Simulation summary

crystal & space group & case & method & remark & result \\
\hline
elementary step Si3H8* → SiH3SiHSiH3* + H* on TaSi2(10-12) (Si termination) with CH3 pre-adsorbed at 7.9 per nm² & - & simulation cell of 1.53 nm² in the surface plane & r2SCAN+rVV10//rev-vdW-DF2 & not checked against measurements; the surface itself rearranges; the layer rearranges into a lower form than its reference; an adsorbed state may be short-lived; it may split as it lands; the layer rearranges into a higher form than its reference, and a lower one may exist; the layer has a lower arrangement that the search missed & reaction energy (each species adsorbed separately) -0.62 eV \\
tantalum carbide Ta2C & P-3m1 & chromium diffusing by the vacancy mechanism, substitutional on the Ta site, paired with V_Ta & PBEsol on r2SCAN geometries & not checked against measurements; activation energies built on it missed their lab check & migration barrier (within the (001) plane) 3.15 eV; upper bound on the migration barrier (in all three dimensions) 4.64 eV; top of the highest hop in which the guest moves (above the lowest guest-vacancy pair) 3.15 eV \\
argutite (GeO2) & - & lanthanum incorporated on the germanium sublattice & r2SCAN with HSE06 band edges & this method missed its lab check & highest stable charge 0.00 e; lowest stable charge -1 e \\
threefold-coordinated Ge atom bonded to two Ge and one O, close to the Al2O3/Ge(001) interface & - & 0.3 Å into the Ge from interface 2, the lower (001) face of Ge against Al2O3, total charge 0, reaction: Ge-H + HF → Ge-F + H2 & RPBE & one path at one site in one model; the reactants have a lower arrangement; not checked against measurements & energy of the initial state relative to the neutral passivated site alone and HF in the gas 0.81 eV \\
N on O's site with added H near the interface of amorphous SiO2 on amorphous InGaZnO4 (model 2) & - & z = 3.5 Å into amorphous InGaZnO4, with z = 0 at interface 2 & HSE & one site in one model; a metastable level; the glass itself may hold the carrier; the passivant doesn't stay bonded at the defect; this method missed its lab check & transition level above valence band of amorphous InGaZnO4 (+1/0) 0.90 eV \\
α-cristobalite SiO2(101) slab with a surface concentration of 4.9 F atoms per nm² & - & ligand transfer F* + Sn(CH3)4 → CH3* + SnF(CH3)3, which hands CH3 to a top Si atom (originally bonded to 3 O and 1 F), lateral cell area of 1.63 nm² & r2SCAN+rVV10 & - & Bader charge of the reacting Si atom at the transition state 3.32 e; Bader charge of the reacting F atom at the transition state -0.89 e; Bader charge of the reacting Sn atom at the transition state 1.75 e; Bader charge of the reacting C atom at the transition state -0.72 e \\
monoclinic ZrO2 & - & Fe_i diffusion, path: the lowest for long-range travel along one line, charge +3 & r²SCAN & a change of spin could lower the barrier; a rival form or path lies close; the supercell may bias an open shell's anisotropy; not checked against measurements & slope of the migration barrier with tensile biaxial strain in the (001) plane 68 meV/%; slope of the migration barrier with tensile strain under uniaxial stress along [100] 36 meV/% \\
(0001) surface of β-Si3N4 bearing 6.0 NH2 and 6.0 NH per square nanometer & - & band of the antisymmetric N-H stretch of weakly hydrogen-bonded NH2 bonded to Hf and Si (the higher in wavenumber of 2 such; one mode per cell) at the reacting site after the step N-H* + N-Hf(NH2)3* → (N)2Hf(NH2)2* + NH3 (earlier: HfCl4 binds at N-H and loses Cl as HCl, then NH3 replaces the grafted group's Cl with NH2, releasing HCl (three times)), lateral cell size 1.5 nm² & r2SCAN+rVV10 & such values missed their lab check in r2SCAN+rVV10; the product may have lower forms & harmonic wavenumber 3556 cm-1; harmonic wavenumber with D in place of H 2616 cm-1 \\
Si on Ga's site with added H near the interface of pseudomorphic Al0.25Ga0.75N on GaN(0001) & - & 3.6 Å deep in GaN, interface 1, Ga-face (0001) GaN/Al0.25Ga0.75N & HSE & one site in one model; the passivant doesn't stay bonded at the defect; not checked against measurements & binding energy (positive if bound) relative to a free H atom (charge +1 before and after) -0.79 eV; binding energy (positive if bound) relative to a free H atom (Fermi level at the VBM of GaN) 2.66 eV; binding energy (positive if bound) relative to a free H atom (Fermi level at mid-gap of GaN) 1.06 eV \\
gaseous AlCl(OH)2 & - & name: chlorodihydroxoaluminium & binary-encounter-Bethe (BEB) theory on G0W0 levels//ωB97X-D3(BJ) & not checked against measurements & total electron-impact ionization cross section at 15 eV 0.933 Å²; total electron-impact ionization cross section at 20 eV 3.07 Å²; total electron-impact ionization cross section at 30 eV 6.16 Å²; total electron-impact ionization cross section at 50 eV 8.89 Å²; total electron-impact ionization cross section at 70 eV 9.60 Å²; total electron-impact ionization cross section at 100 eV 9.49 Å² \\
perovskite SrZrO3/BaZrO3 (111) superlattice & - & alternating 2 and 2 cation layers, zero-stress cell, space group P-1, pseudocubic axes a ≤ b ≤ c, single domain, 0 K, constant strain & GGA-PBEsol & not checked against measurements; its symmetry isn't settled & permittivity between fields of ±1 MV/cm (normal to the layers) 69.9; polarization induced by 1 MV/cm (normal to the layers) 6.10 μC/cm²; energy density stored at 1 MV/cm (normal to the layers) 3.13 J/cm³ \\
θ-Al2O3 & - & pair made of gallium incorporated on the aluminum sublattice and a hydrogen interstitial, charge +1, C1 symmetry, local vibrational mode: the highest of 3, mainly a stretch of O-H & RPBE at r2SCAN's lattice & rough, as the stretch pulls hard on its neighbours & harmonic wavenumber (100-site cell, one k-point) 1742 cm-1 \\